Computed values

diamond cubic Si (space group Fd-3m), Sb on Si's site next to interstitial C, charge -1, Cs symmetry, local vibrational mode: the highest of 3 by DFT (r2SCAN) => harmonic wavenumber 1021 1/cm, harmonic vibrational frequency (64-site supercell, single k-point) 1050 1/cm, harmonic wavenumber ν̃ with the defect's carbon-12 atom replaced by carbon-13 988 1/cm
α-cristobalite SiO2(101) surface with 4.9 single silanol groups per nm², band of the Si-O stretch of OH bonded to Si (mixed with the bend of OH bonded to Si; motion of the slab's own bonds; 4 modes per cell) at the reacting site before the step O-H* + InMe3 → O-InMe2* + CH4, cell area 1.6 nm² by DFT (PBEsol) (remark: such values missed their lab check in r2SCAN+rVV10) => intensity-weighted mean harmonic frequency 905 1/cm
β-Si3N4 (space group P6_3/m, #176), N_Si, charge +2, Cs symmetry, local vibrational mode: the 2nd highest of 4 by HSE06 at r2SCAN's lattice (remark: may lie within the host's longitudinal optical band) => harmonic wavenumber 1195 1/cm
monoclinic HfO2 (space group P21/c), Mg on Hf's site next to Si on Hf's site, charge -2, C1 symmetry, local vibrational mode: the highest of 2, mainly a stretch of O-Si by RPBE at r2SCAN's lattice (remark: its lab check passed, but had no case like this) => harmonic wavenumber 874 1/cm